When Ta vacancy diffusion in TaN (P6̄2m, hexagonal) (self-diffusion, element-rich limits from the pure elements or the onset of spontaneous vacancy formation, other compounds neglected) is calculated with r2SCAN (remark: this method missed its lab check; diffusion in real samples may be far faster), the E_a for diffusion, equilibrium c_v, Ta-rich is 6.24 eV and the E_a for diffusion, equilibrium c_v, N-rich is 3.54 eV.

When a surface Mg atom (bonded to 5 O, and to N of the adsorbate; level with the adsorbate-free surface's top heavy atom) beside reacted trisilylamine (rearranged) on bare MgO(100) surface (adsorption density 0.71 nm⁻²) is calculated with r²SCAN ΔSCF on r²SCAN+rVV10 geometries (remark: its lab check passed, but had no case like this; its calibration, in a metal, may not carry over; other products may be lower), the E_B(Mg 2p3/2) (adsorbate-free surface E_vac = 0, calibrated to one experimental line) is 53.48 eV.

When substitutional N (N_Si) in the off-centre configuration in Hf₂Si (I4/mcm, tetragonal) is calculated with PBEsol (remark: not checked against measurements), the formation energy relative to the most stable N site in the extreme Hf-rich limit, where a native defect has zero formation energy is 0.00 eV, the formation energy relative to the most stable N site in the extreme Si-rich limit, where a native defect has zero formation energy is 3.66 eV and the formation energy relative to the most stable N site, at the midpoint of the chemical potential range is 1.64 eV.

When cyclo[C(CH)CHCHCHCH]* + O* → cyclo[C(C)CHCHCHCH]* + OH* on Ir(111) is calculated with harmonic transition-state theory on r²SCAN+rVV10//rev-vdW-DF2 (remark: the same calculation in rev-vdW-DF2 missed its lab check on barriers), the log₁₀(k_1/s⁻¹), forward step, per site with θ = 1 for each adsorbed reactant, T = 200 °C is -0.7, the log₁₀(k_1/s⁻¹), forward step, per site with θ = 1 for each adsorbed reactant, T = 300 °C is 1.8, the log₁₀(k_1/s⁻¹), forward step, per site with θ = 1 for each adsorbed reactant, T = 400 °C is 3.5 and the lg(k_rev/s⁻¹) at 300 °C, site-normalised, unit coverages is 3.7.

We ran r2SCAN on an In atom (bonded to 6 O; 3.85 Å from the defect) at an O vacancy holding one H (charge -1; as H on metal; the missing O was bonded to 2 In and 1 Ga; nearest metals Ga at 1.5 Å, In at 1.8 Å, In at 2.3 Å, Zn at 3.1 Å and Zn at 3.2 Å) in a-InGaZnO₄ obtained at a quenching rate of 3 K ps⁻¹ (remark: not checked against measurements; a learned potential made the glass; it may ionize in a larger cell; metals trap two of the electrons, and in HSE06 such forms are almost never as stable as charge +1; without the cell's charged background, about 0.2 eV higher per unit of positive charge; with the core hole its sign may differ) and found that its initial-state In 1s core-level shift (CLS) from the mean In binding energy in the defect-free film is -0.05 eV and its defect-induced initial-state shift in the In 1s binding energy of the same atom is 0.02 eV.

When an O atom (bonded to 2 Ga at 1.88 to 1.89 Å and 1 In at 2.07 Å; 1.1 Å into the amorphous InGa3Zn2O8 from the interface) in a stack of amorphous Al2O3 on amorphous InGa3Zn2O8 is calculated with r²SCAN ΔSCF on HSE06 geometries (remark: atoms' shifts narrowly missed their lab check; one small model of the interface), the O 1s BE shift (reference: mean peak position inside the amorphous InGa₃Zn₂O₈ film) is -0.06 eV.

We ran r²SCAN+rVV10 on ilmenite-type NdAlO3 (stress-free, space group R-3) (remark: not checked against measurements; the ilmenite-type cell's phonons weren't tested) and found that its average Nd–ligand bond length is 2.349 Å, its effective coordination number of Nd is 5.4, its average Al–ligand bond length is 1.944 Å and its effective coordination number of Al is 5.9.

We ran HSE06 on a Si dangling bond (backed by three C) with added OH near the interface of SiO2 on the polar faces of 4H-SiC (0.8 Å into the 4H-SiC from interface 1, the Si face, (0001), of 4H-SiC against SiO2) (remark: one site in one model) and found that its total spin magnetic moment (q = 0) is 0.00 Bohr magnetons.